Simulation summary

Formula & Symmetry & System & Theory & Surface energy [J/m2] \\
\hline
Nb2S & P4/nmm & (100) surface, 5.0 Å film & PET-MAD-S 1.6 (machine-learned potential) & 1.97 \\